CaLaSn2 (Amm2, #38)
functional: r2SCAN
total DOS at the Fermi energy calculated with SOC: 0.66 per eV per atom

Mg5In12Sn2 (C2/m, #12)
functional: r2SCAN
total DOS at the Fermi energy calculated with SOC: 0.40 per eV per atom